Simulation summary

Compound	Space group	Theory	Spin splitting between the valence band edges [eV]	Opposite-spin conduction band edge above the CBM [eV]
NpNaCl<sub>5</sub>	#15	r2SCAN+U	0.50	0.81
CrFr<sub>3</sub>F<sub>6</sub>	#225	r2SCAN+U	2.32	0.16
V<sub>3</sub>CrMg<sub>2</sub>S<sub>8</sub>	#166	r2SCAN meta-GGA	0.78	0.60
URa<sub>2</sub>K<sub>3</sub>O<sub>6</sub>	#12	r2SCAN+U	1.33	0.01
AgCs<sub>3</sub>F<sub>5</sub>	#127	r2SCAN meta-GGA	0.35	2.90
MnMg<sub>2</sub>F<sub>6</sub>	#136	r2SCAN+U	2.87	0.49
mangangordonite (MnAl<sub>2</sub>(PO<sub>4</sub>)<sub>2</sub>(OH)<sub>2</sub>·8H<sub>2</sub>O)	-	r2SCAN+U	1.42	0.11
CrCs<sub>3</sub>O<sub>4</sub>	#5	r2SCAN+U	2.44	0.80
CoP<sub>4</sub>O<sub>11</sub>	#2	r2SCAN+U	0.47	0.82
PuOCl<sub>2</sub>	#71	r2SCAN+rVV10	1.43	1.35
CrCdKF<sub>6</sub>	#163	r2SCAN+U	1.87	0.01
C<sub>10</sub>H<sub>14</sub>CrN<sub>2</sub>NaO<sub>8</sub>	#15	r2SCAN+rVV10	0.92	0.07
W<sub>2</sub>CrO<sub>6</sub>	#143	r2SCAN+U	2.61	0.79
Y2Co(SO4)2(TeO3)2	P-1	r2SCAN+U	0.14	0.39
MnP4O12	P21	r2SCAN+U	0.07	0.94
RaPuP<sub>2</sub>O<sub>8</sub>	#15	r2SCAN+U	0.09	0.98